crystal, symmetry, method, result
AuPdRhV, No. 99, r2SCAN, average net Bader charge per V atom 1.18 e; average net Bader charge per Rh atom -0.55 e; average net Bader charge per Pd atom -0.45 e; average net Bader charge per Au atom -0.18 e
Cu4Ni2La3, No. 12, r2SCAN, single-crystal elastic constant C11 90.8 GPa; single-crystal elastic constant C12 74.4 GPa; single-crystal elastic constant C13 62.1 GPa; single-crystal elastic constant C22 108 GPa; single-crystal elastic constant C23 76.3 GPa; single-crystal elastic constant C33 94.2 GPa